First-principles data

HF-induced splitting of In(OH)2(H2O)-NHIn(OH)2(H2O) (InN model cluster) at its In–N bond with H3O⁺ as co-reactant under aqueous conditions, pathway with the new ligand coordinating to the metal first, 3 additional explicit waters, preformed etchant complex at 1 mol/L by ωB97M-V/SMD//B3LYP-D4 (remark: this method missed its lab check; includes the metal's uptake of water; the metal may hold too few waters; forms with a further bridge, which can be much lower, were left out) -> Gibbs energy of the reactant complex relative to the separated reactants (25 °C) -116.4 kJ/mol, Gibbs energy of the first transition state relative to the separated reactants (In-F forms, 25 °C) -93.0 kJ/mol, Gibbs energy of the intermediate relative to the separated reactants (with the bond whole and a new group other than water on the metal, 25 °C) -128.9 kJ/mol, Gibbs energy of the second transition state relative to the separated reactants (In-N breaks and H transfer, 25 °C) -59.2 kJ/mol, Gibbs energy of the product complex relative to the separated reactants (25 °C) -114.8 kJ/mol
an O vacancy in amorphous In-Ga-Zn oxide (In:Ga:Zn = 1:2:1) by HSE06 hybrid DFT (remark: a learned potential made the glass; not checked against measurements) -> standard deviation over sites of the lowest single-hop barrier (charge +2, the vacancy moves) 0.38 eV
elementary step Ir(CH2CHCH2)* + O* → Ir(CH2CHCH)* + OH* on Ir(111) by harmonic transition-state theory on RPBE//rev-vdW-DF2 -> log10 of the forward rate constant in s⁻¹ (200 °C, per site at unit coverages) -4.9, log10 of the forward rate constant in s⁻¹ (300 °C, per site at unit coverages) -1.9, log10 of the forward rate constant in s⁻¹ (400 °C, per site at unit coverages) 0.2, log10 of the backward rate constant in s⁻¹ (300 °C, per site at unit coverages) 5.4
the aqueous equilibrium [Si(C2H3O2)(OH)3] + H2O ⇌ [Si(C2H3O2)(OH)4]⁻ + H⁺, ligand, in any protonation state: acetate by ωB97M-V/C-PCM//B3LYP-D4 with no outer waters and a literature proton hydration energy (remark: the same calculation in ωB97M-V/SMD missed its lab check) -> pKa at 25 °C 8.8
a-InGaZnO4 model prepared by cooling at 3 K/ps, In atom (bonded to 5 O; 3.86 Å from the defect) at an O vacancy holding two H (charge 0; as two H on metals; the missing O was bonded to 3 Ga; nearest metals Ga at 1.6 Å, Ga at 2.1 Å, Ga at 2.8 Å, Ga at 2.9 Å and Zn at 3.3 Å) by LAK on r²SCAN geometries (remark: such values missed their lab check, which had only other elements; a learned potential made the glass; includes a lasting rearrangement of the glass) -> quadrupole coupling C_Q of ¹¹⁵In -277 MHz
monoclinic ZrO2 in P21/c, B on O's site, on the 4e site with 3 Zr + 1 O neighbours at a mean 2.21 Å, with the pure elements as reservoirs by HSE06 hybrid DFT (remark: an unsure finite-size correction; not checked against measurements) -> formation energy with Fermi level in mid gap 3.03 eV, most stable charge with Fermi level in mid gap 5 e, formation energy with Fermi level at valence band top (charge +5) -10.14 eV
amorphous SiO2 film surface with an areal OH density of 4.1/nm², reaction [C11H19O2]* + RuO4 → [C11H19O2]O2RuO2* at a full inhibitor layer of 2,2,6,6-tetramethyl-3,5-heptanedione (enol) (bound by Hthd + OH* → C11H19O2* + H2O; 1.4 per nm²), 1.45 nm² surface unit cell, gas-phase pressure of 10 Pa by transition-state theory on rev-vdW-DF2//r²SCAN+rVV10 (remark: not checked against measurements; one patch of a glass that a learned potential made; the reference layer relaxed to a lower form; the slab has a lower form; with estimated vibrations) -> Arrhenius activation energy of the reaction from the adsorbed state (250 °C) 0.54 eV, log10 of the rate constant of the reaction from the adsorbed state in s⁻¹ (250 °C) 6.5, log10 of the reverse rate constant in s⁻¹ (250 °C) 2.1, log10 of the forward rate per site in s⁻¹, ignoring the reverse reaction (250 °C) -2.5
single Y atom on freestanding pristine monolayer MoTe2 in the 1H phase, transition state for permeation through the layer by r²SCAN+rVV10 -> deformation energy of the sheet 3.99 eV
TS(MoOCl4 + BCl3 → Mo(BCl2O)Cl5, gas-phase addition), elementary reaction 1 of 2 in the spin-singlet route by ωB97X-D3(BJ) -> B-Cl distance (bond that the reaction breaks) 1.82 Å, B-Cl Mayer bond order (bond that the reaction breaks) 1.02, Mo-Cl distance (bond that the reaction forms) 2.85 Å, Mo-Cl Mayer bond order (bond that the reaction forms) 0.37, B-O distance (bond that the reaction forms) 1.93 Å, B-O Mayer bond order (bond that the reaction forms) 0.36
AlN (wurtzite), Sc content 25% of cation sites, (0001) film, εxx = εyy = +2%, single SQS cell (Al36Sc12N48), single ferroelectric domain by r²SCAN+rVV10 -> clamped-ion piezoelectric constant e33 -0.36 C/m², internal-strain part of the piezoelectric constant e33 3.23 C/m², clamped-ion elastic constant C33 360 GPa
Al occupying a Co site at the coincidence-site-lattice Σ5 (310)[001] symmetric tilt boundary in fluorite CoSi2, on a Co site at a distance of 1.8 Å from the grain boundary plane, 1 solute atom per 0.89 nm² of boundary by r2SCAN meta-GGA (remark: not checked against measurements; the solute relaxes over 1 Å off that site) -> segregation energy from a substitutional site in bulk CoSi2 (negative if bound) -1.03 eV
F on O's site in amorphous In-Ga oxide (In:Ga = 1:1), at an O site originally bonded to Ga at 1.84 Å, Ga at 1.84 Å, In at 2.18 Å by HSE06 hybrid DFT (remark: a learned potential made the glass; not checked against measurements; one site in one model) -> reaction energy of filling the O vacancy (negative if favourable) (from ½F2, charge 0 when empty and +1 when filled, Fermi level at the conduction band minimum) -4.29 eV, reaction energy of filling the O vacancy (negative if favourable) (from ½F2, charge +2 when empty and +1 when filled, Fermi level at the conduction band minimum) -4.01 eV
polar orthorhombic (Pca21) HfO2, (001) film at -1% biaxial strain, uniform polarization reversal through the tetragonal structure by r²SCAN+rVV10 (remark: this method missed its lab check; real films switch at far lower fields) -> intrinsic coercive field from the path's steepest slope (forward) 20.0 MV/cm, intrinsic coercive field from the path's steepest slope (backward) 19.9 MV/cm
fluorinated alpha-Al2O3(0001), 15.3 F/nm², ligand transfer F* + Al(CH3)3 → CH3* + AlF(CH3)2, which hands CH3 to a top Al atom (originally bonded to 3 O and 3 F), surface unit cell of 1.37 nm² by ωB97M-V//r²SCAN+rVV10 (remark: not checked against measurements; a surface atom is also pulled from its site) -> reaction energy (from the separated reactants to the adsorbed products, before desorption) 0.24 eV
gas-phase ion-pair dissociation e⁻ + SnH(OH)3 → Sn(OH)3⁺ + H⁻ + e⁻ by ωB97M-V//ωB97X-D3(BJ) (remark: not checked against measurements) -> thermochemical threshold energy at 0 K 10.34 eV
gaseous BBr2I, name: dibromoiodoborane by ωB97X-D3(BJ) -> zero-point energy 0.158 eV
Cl:Si(001)-2×1, band of the symmetric Si-Cl stretch of Cl bonded to Si (mixed with the motion of the slab's own bonds; Si-Si stretch of Si bonded to three Cl and Si; one mode per cell) at the reacting site after the step SiCl2(g) + Cl* → SiCl3* (at a surface Si atom), 2.4 nm² supercell by r²SCAN+rVV10 (remark: not checked against measurements; this method's intensities are noisy on Si and Ge, and weak ones by twofold or more; the product may have lower forms; less sure, as it couples to atoms that were held) -> infrared intensity (per cell, field normal to the surface) 2.9 km/mol
disordered RuO2 layer on Ru(0001), with 3.8 OH per nm² (a model of ruthenium's native oxide), reaction [C4H12NSi]* + Ru(tmm)(CO)3 → [C4H12NSi]Ru(tmm)(CO)2* + CO (Ru(tmm)(CO)3 = tricarbonyl(trimethylenemethane)ruthenium) at a full inhibitor layer of bis(dimethylamino)dimethylsilane (bound by SiMe2(NMe2)2 + H* → SiC4H12N* + C2H7N; 1.9 per nm²), 1.57 nm² cell by optB88-vdW//r²SCAN+rVV10 (remark: not checked against measurements; an unconfirmed saddle; its electronic state is in doubt; one patch of a glass that a learned potential made) -> transition-state energy (relative to the separated reactants) 1.27 eV, activation barrier (from the adsorbed state) 2.01 eV
gas-phase dissociative electron attachment e⁻ + nBuSH → nPr + CH2SH⁻, parent molecule: 1-butanethiol by ωB97M-V//ωB97X-D3(BJ) (remark: not checked against measurements) -> thermochemical threshold energy at 0 K 2.95 eV
O(2×1)/Mo(110) with threefold-hollow adsorption at θ_O = 0.5, C atom (bonded to H and 2 O) of intact adsorbed HCOOH, at a coverage of 0.89/nm² by r²SCAN ΔSCF on r²SCAN+rVV10 geometries (remark: at best metastable, as a reacted form is lower) -> core-level C 1s binding energy (from the Fermi level, calibrated to one measured line) 287.45 eV
amorphous Si3N4 with 4.3 NH2 and 4.3 NH per nm², carrying the product of Mo(PhEt)2 → Mo(PhEt)* + PhEt, reaction Mo(PhEt)* + H2 → Mo(H2)* + PhEt (with further changes of bonds, with the co-reactant's H-H bond parted), 1.16 nm² surface unit cell by r²SCAN+rVV10 (remark: not checked against measurements; a lower path may exist; its edge-sharing tetrahedra may be unusually reactive; one patch of a glass that a learned potential made; other bonds change too; the precursor's own reaction is doubtful; the saddle covers only part of the step; the slab has a lower form) -> activation barrier (from the adsorbed state) 1.59 eV, transition-state energy (relative to the separated reactants) 1.47 eV
substitutional Zn on the Mo site in freestanding 2H-MoS2 monolayer by HSE06 hybrid DFT (remark: a lower bound, as the guest's own compounds aren't counted; not checked against measurements) -> formation energy when neutral (Mo-rich, with Zn from hcp Zn) 5.86 eV, formation energy when neutral (S-rich, with Zn from hcp Zn) 2.93 eV
gas-phase dissociative electron attachment e⁻ + In(allyl) → In⁻ + allyl by PBE0-D3(BJ)//ωB97X-D3(BJ) (remark: not checked against measurements; a structure keeps a stray imaginary mode; an atom's spin-orbit lowering may be too small) -> thermochemical threshold energy at 0 K 1.47 eV
SiI2(ads) → SiI(ads) + I(ads) on Si-terminated tetragonal WSi2(112) by harmonic transition-state theory on r²SCAN+rVV10//rev-vdW-DF2 (remark: the same calculation in rev-vdW-DF2 missed its lab check on barriers; the saddle is mainly another motion than the bond's breaking) -> log10 of the backward rate constant in s⁻¹ (300 °C, per site at unit coverages) 8.1, log10 of the reaction probability per collision from the gas (300 °C) 0.0
an isolated pair of neutral Zn and Cs atoms, lowest electronic state found, relative to the separate atoms by scalar-relativistic PBE0 (remark: not checked against measurements) -> interaction energy (3.5 Å apart) 0.024 eV, interaction energy (3.75 Å apart) -0.047 eV
the aqueous cleavage of the Si-Si bond of Si(SiH3)2(OH)-SiH3 (a cluster model of silicon) by F⁻, 6 further explicit waters, etchant at 1 mol/L, associative path by ωB97M-V/SMD//B3LYP-D4 (remark: this method missed its lab check; the change with temperature is unreliable; rough, as its top isn't a saddle) -> Gibbs energy barrier at 80 °C (largest rise from the reactants or any minimum reached first) 69.4 kJ/mol, log10 of the Eyring rate per bond in s⁻¹ (80 °C, 1 mol/L of etchant) 2.6
electron-impact dissociative attachment of SO2Br2 gas forming SO2Br and Br⁻ by r²SCAN-D4//ωB97X-D3(BJ) (remark: not checked against measurements) -> thermochemical threshold energy at 0 K -1.49 eV
t-Hf0.5Zr0.5O2 (110) slab in vacuum (P42/nmc, 6 cation layers), cations ordered in alternating Hf and Zr planes, 1 HF added to each face of the 26 Å² surface cell, Miller indices for a 3.6 × 3.6 × 5.2 Å cell by r²SCAN+rVV10 (remark: not checked against measurements; it may have no barrier to the lower form; only metastable) -> surface energy (mean of both faces, relative to the crystal and free HF at 0 K) 0.6 J/m², energy relative to the bulk monoclinic (P21/c) phase and free HF at 0 K 269.9 meV per cation, energy change from the bare film (per HF taken up, negative if favorable) -2.539 eV, energy above the lowest structure found for this film 34 meV per cation
amorphous TiO2 film surface with an areal OH density of 4.1/nm², reaction O-[C6H11]* + MoO2Cl2 → O-MoOCl2(O[C6H11])* at a full inhibitor layer of 3-hexyne (bound by hexyne + H* → C6H11*; 2.7 per nm²), less one molecule per cell,, 1.46 nm² surface unit cell, gas-phase pressure of 10 Pa by transition-state theory on r²SCAN+rVV10 (remark: not checked against measurements; one patch of a glass that a learned potential made; with estimated vibrations) -> log10 of the prefactor of the reaction from the adsorbed state in s⁻¹ (400 °C) 13.2, log10 of the rate constant of the reaction from the adsorbed state in s⁻¹ (400 °C) 0.9
amorphous indium gallium zinc oxide with an atomic ratio of In:Ga:Zn = 3:1:2, O atom (neighbours In at 2.08 Å (which has 6 O), In at 2.08 Å (5 O), In at 2.21 Å (6 O)), quenched sample #3, defects: none, rearranged to lower energy, broadening: 1 eV, energy calibration: measured ZnO peak by LAK with a full core hole on r²SCAN geometries (remark: such values missed their lab check; a learned potential made the glass) -> onset of the O K-edge absorption (where the cross-section reaches 0.25 Mb) 531.01 eV, centroid of the O K-edge absorption (over 528 to 548 eV) 538.26 eV, peak energy of the O K-edge absorption (1st of 4 peaks) 532.9 eV, peak energy of the O K-edge absorption (2nd of 4 peaks) 535.2 eV, peak energy of the O K-edge absorption (3rd of 4 peaks) 538.4 eV, peak energy of the O K-edge absorption (4th of 4 peaks) 542.5 eV
reaction Mo(OH)* → Mo* + OH* on Mo/Si-terminated tetragonal MoSi2(110) by optB88-vdW//rev-vdW-DF2 (remark: the same calculation in rev-vdW-DF2 missed its lab check) -> activation barrier from the adsorbed reactant 0.90 eV
Al(CH3)2Cl(ads) + TiCl4(ads) → Al(CH3)2Cl2(ads) + TiCl3(ads) on Al-terminated γ-TiAl(110) by optB88-vdW//rev-vdW-DF2 (remark: this method puts whole depositions too far uphill) -> reaction energy (each species adsorbed separately) 0.37 eV